r²SCAN+U and HSE06 predicts that Mg14CoMnO16 (P4/mmm) has a position of the strongest infrared absorption band of 390 cm^-1, an infrared intensity I_IR of the strongest IR-active phonon of 8503 km/mol, a total IR intensity of 19327 km/mol and an ω_LO,max of 705 cm^-1.
r²SCAN+rVV10 and r²SCAN gives KSe3 (C2) a position of the strongest infrared absorption band of 149 cm^-1, an infrared intensity I_IR of the strongest IR-active phonon of 59.6 km/mol, a total IR intensity of 276 km/mol and an ω_LO,max of 261 cm^-1.